First-principles data

Task: estimate the PBEsol result for NiFe [I4₁/amd].
Answer: a-axis lattice constant 3.502 angstrom, unit cell dimension c 7.059 angstrom, mass density 8.787 g/cm3 and average nearest-neighbor distance 2.476 angstrom
When NiFe (tetrataenite, P4/mmm) is measured, the density is 8.28 g/cm³.